Calculated properties

a Si-centred dangling bond with O₂Si back-bonds near the interface of SiO2 grown on Si(110) (a-SiO2, 1.4 Å from interface 1, E_F at Si VBM, chemical potential from the H2 molecule) was studied in r2SCAN (remark: one site in one model; not checked against measurements), where its formation energy from the H-passivated site (charge +1) equals 1.21 eV, its formation energy from the H-passivated site (charge 0) equals 1.50 eV and its formation energy from the H-passivated site (charge -1) equals 2.75 eV.